| Compound | Space group | System | Method | Remark | Result |
|---|---|---|---|---|---|
| orthorhombic Sr2SbNbO6 | Pmm2, orthorhombic | - | MACE-MPA-0 (machine-learned potential) | doubtful: it relaxed to a cell whose proportions differ from the given one's by over 8% | ΔHf -2.53 eV/atom |
| monoclinic MgZnO2 | C2/m, monoclinic | +1.5% biaxial strain in the (001) plane | PBEsol | - | cell length a 10.10 Å; unit-cell parameter b 3.047 Å; cell length c 5.135 Å; theoretical density 5.205 g/cm3; average nearest-neighbor distance 2.091 Å; shortest Mg–X distance (X in the first shell) 2.080 Å |
| monoclinic HfWO4 | Pc, monoclinic | +3% uniaxial strain along [001], other dimensions held | PW91 | - | calculated energy gap 0.00 eV |
| orthorhombic GeSn4C | Imm2, orthorhombic | - | PBE | doubtful: it includes the strain energy of another functional's geometry | ΔHf 0.52 eV/atom |